{"compound": "α-cristobalite SiO2(101) with 4.9 single silanols per nm²", "system": "one impact of a neutral 25 eV Ar atom, perpendicular incidence, path 0.60 Å from H lying 0.1 Å above the top and 1.31 Å from O lying 0.3 Å below the top, slab temperature 0 K", "method": "r2SCAN+rVV10 on r2SCAN geometries", "remark": "not checked against measurements; one trajectory, not a mean", "lasting energy change of the relaxed slab holding the Ar and whatever left it, at rest, relative to the untouched slab and the free projectile [eV]": 2.02}
{"compound": "bare amorphous Al2O3", "system": "one impact of a neutral 25 eV Ar atom, incident along the normal, on a line that passes 0.79 Å from O 0.6 Å below the top and 0.88 Å from Al 1.2 Å below the top, slab at 0 K", "method": "r2SCAN+rVV10 on r2SCAN geometries", "remark": "not checked against measurements; one trajectory, not a mean; a learned potential made the glass", "lasting change in total energy on going from the undisturbed target and free incident particle to the relaxed target plus any departed particles at rest [eV]": 1.39}
{"compound": "F-Si(100)(2×1) with one Si-F bond on each dimer atom", "system": "one impact of a neutral 25 eV Ne atom, normal incidence, impact parameter 1.31 Å to Si (2.5 Å below the top) and 0.63 Å to another Si (3.9 Å below the top), slab at 0 K", "method": "r2SCAN+rVV10 on r2SCAN geometries", "remark": "not checked against measurements; not converged with the k-mesh; one trajectory, not a mean", "lasting energy change of the relaxed slab holding the Ne and whatever left it, at rest, relative to the untouched slab and the free projectile [eV]": 7.04}